Calculated properties

r2SCAN+rVV10 predicts that a substrate-free Hf0.5Zr0.5O2 film 8 cation layers thick, cut parallel to the (011) plane of the antipolar Pbca crystal (indexed on a 10.0 × 5.2 × 5.1 Å cell, Hf and Zr in alternate planes, with 6 H2O taken up on each face per 73 Å² cell) (remark: not checked against measurements; some molecules are loosely bound and turn easily; sensitive to the arrangement of H) has a mean bond length in cation plane 1 from the higher-E_vac surface of 2.124 angstrom, a mean bond length in cation plane 2 from the higher-E_vac surface of 2.141 angstrom, a mean bond length in cation plane 3 from the higher-E_vac surface of 2.140 angstrom, a mean bond length in cation plane 4 from the higher-E_vac surface of 2.142 angstrom, a mean bond length in cation plane 5 from the higher-E_vac surface of 2.142 angstrom and a mean bond length in cation plane 6 from the higher-E_vac surface of 2.141 angstrom.